Calculated properties

an estimate of Ce³⁺'s light (r2SCAN+U ΔSCF and a learned potential's force constants) predicts that Rb2GdYO4 [P2/m] has an estimated ΔE_Stokes(Ce³⁺) of 0.30 eV and an estimated spectral width of each of the two luminescence bands of trivalent cerium at 300 K of 237 meV. r2SCAN+rVV10 predicts that Sr24TcSi7O8 [Pm] has a ΔE_f of -1.41 eV per atom. RPBE predicts that Mg3WO6 [R-3] (compare: mixture) has a RPBE equilibrium volume of 11.56 Å³ per atom and an energy of formation E_f at the RPBE level of -2.357 eV per atom. DFT-HSE06 predicts that Ba3GeS4 [Pmn2_1] has a ΔE_f of -1.82 eV per atom. DFT-HSE06 gives ordered SnSe0.5S0.5 [R3m] a computed E_g^dir of 0.27 eV and a computed band gap in the presence of spin-orbit coupling of 0.14 eV. DFT-r2SCAN gives Li2CdGeS4 [I-4] a density ρ of 3.16 g/cc, an energy relative to competing phases of 10 meV/atom and a cohesive energy of 3.48 eV per atom. DFT-r2SCAN gives Hf2ZrSi2 [P4/mbm] a bulk modulus K of 144 GPa. DFT-r2SCAN gives the (311) surface of ScTi5N3 [Pmn21] a surface energy of 2.24 J m-2. DFT-r2SCAN gives V2Mo2O7 [P-1] a computed band gap of 0.00 eV. DFT-r2SCAN predicts that LiAlGe2N4 [I-42m] has a ΔE_f of -0.72 eV per atom. G0W0@r2SCAN gives beryllium hydrogen carbonate [P4_122] a computed E_g^QP (G₀W₀) of 10.33 eV. DFT-r2SCAN predicts that Ga2Ir3Se4 [P21/c] has a shear modulus G of 78 GPa and a Young's modulus (Y) of 195 GPa. DFT-r2SCAN gives the (100) surface of CaNi4Zn9 [I4/mcm] (slab: large) a ΔE_C* (r2SCAN) of 2.37 eV, a ΔE_O* (r2SCAN) of -0.87 eV and an E_ads(C) − E_ads(O) (r2SCAN) of 3.24 eV. r2SCAN+rVV10 gives Cu2ZnSiTe4 [Pmn2_1] a volume per atom of 26.2 Å³ per atom. DFT-r2SCAN gives the (311) surface of spinel LiTi2O4 [Fd-3m] a surface energy of 1.27 J m-2. DFT-r2SCAN gives CdIn2SiN4 [Pmn21] a density ρ of 6.49 g/cc, an energy relative to competing phases of 16 meV/atom and a cohesive energy of 4.11 eV per atom. RPBE gives the (010) surface of Lu7ZrNiCuGe6 [P-1] (remark: on (010), next to Cu and Lu, at a higher saddle than the lowest, with the bond at 2.06 Å) an E_TS for N2 dissociation in RPBE of -0.05 eV. r2SCAN+rVV10 gives Y5Ta2O12 [C2/m] a magnetic moment of 0.00 μ_B/atom. DFT-r2SCAN gives HfCu6Zn2Ga4 [Immm] a bulk modulus K of 134 GPa. DFT-r2SCAN predicts that the (151) surface of Ca7Al4Ge6 [Cmmm] has a surface energy of 0.75 J m-2. DFT-r2SCAN predicts that Fe7N2 [C222_1] has a volume per atom of 10.6 Å³ per atom. DFT-r2SCAN gives Zr16N17 [R-3m] a density ρ of 6.85 g/cc and a density of states at the Fermi level of 0.29 per eV per atom. DFT-r2SCAN predicts that SrCa3Ni13 [R3m] has a ΔE_f of -0.02 eV per atom. r2SCAN+rVV10 gives the (0001) surface of ordered PdTe1.5S0.5 [P6_3/mmc] a work function of 4.95 eV. DFT-r2SCAN gives the (001) surface of PdIn14Ge6S28 [P-1] an IP of 5.51 eV. DFT-r2SCAN gives Sc8ThN9 [I4/mmm] a shear modulus G of 138 GPa and a Young's modulus (Y) of 336 GPa. r2SCAN+rVV10 predicts that the (111) surface of Pb3SnTe4 [Pmm2] has a surface energy of 0.37 J m-2. r2SCAN+U gives BiFeO4 [Pmc2_1] an O vacancy formation energy E_vac at the surface of 0.78 eV. r2SCAN+rVV10 gives MgCdSiS4 [I-4] a bulk modulus K of 41 GPa. DFT-r2SCAN predicts that CaCu2Ga5 [Immm] has a magnetic moment of 0.00 μ_B/atom. DFT-r2SCAN predicts that the (110) surface of CuBe2GaSe4 [I-4] has a surface energy of 0.88 J m-2. DFT-r2SCAN gives La2RhO4 [I4/mmm] a largest atomic magnetic moment of 0.70 μ_B, a J_s of 0.00 T, an abs(P(E_F)) of 0.00 % and a magnetic energy difference ΔE = E_other − E_FM (lowest-energy other order) of -5 meV per magnetic atom.